At the LDA level, BeZnTeSe [Cc] shows an energy of formation of -0.53 eV per atom.
At the r2SCAN+rVV10 level, SnSe (tin(II) selenide) [P21/m] shows a lattice constant a of 4.431 Å, a lattice constant b of 4.160 Å, a lattice constant c of 6.151 Å, a density of 6.122 g/cm³, a mean distance to the nearest neighbour of 2.758 Å and a mean distance from Se to its 3 nearest neighbours of 2.791 Å. When SnSe (orthorhombic distorted rock salt, Pnma) is measured, the density is 6.18 g/cm³ (300 K).
According to GGA-PBEsol, RbCl3 [R-3m] has a computed smallest direct gap of 2.919 eV.
According to HSE, Na2CaPbBr6 [R3] has a lattice constant a of 7.504 Å, a lattice constant c of 20.24 Å, a density of 3.901 g/cm³ and a mean distance to the nearest neighbour of 2.936 Å.
According to HSE06+D3(BJ), As2OSeS [P1] (-1.6% equibiaxial strain in (010)) has a volume of 19.7 Å³ per atom.
According to r²SCAN, AuAgSe4 [P2/c] has a shear modulus (Hill average) of 18.08 GPa, a Young's modulus (Hill average) of 46.77 GPa, a Poisson's ratio (Hill average) of 0.293, a longitudinal speed of sound in a polycrystal of 2.933 km/s and a transverse speed of sound in a polycrystal of 1.586 km/s.
According to GGA-PBEsol, HfZrCSe [P-6m2] has a resistivity at 300 K of 13.6 μΩ cm.
At the r2SCAN+rVV10 level, VSn2Se4Te2 [C2/m] (on the lattice of VPt2Se4Te2) shows a mean distance to the nearest neighbour of 2.580 Å and a mean distance from the Sn site to its 6 nearest neighbours of 2.735 Å.
At the PET-OMAD-S (machine-learned potential) level, InGa2BSb3P [Cm] (in the InGa2BAs3P lattice) shows a lowest optical phonon at the zone centre (negative if imaginary) of -38.41 cm⁻¹.
At the WC level, B5AlN4As2 [P3m1] shows a density of states within about 0.4 eV of the Fermi level of 0.098 states/eV per atom.
According to PET-MAD-S 1.6 (machine-learned potential), HfVAl2 [I4/mmm] has an elastic constant C44 of 99.30 GPa and a Poisson's ratio (Hill average) of 0.346.
At the PET-OMAD-S (machine-learned potential) level, HfZr3Zn2In2 [I4mm] shows a volume of 19.4 Å³ per atom.